Calculated properties

r²SCAN+rVV10//rev-vdW-DF2 gives CCCHCO(ads) → CCHCC(ads) + O(ads) on the Ir(100) surface (remark: not checked against measurements) a reaction energy (each species adsorbed separately) of 0.16 eV.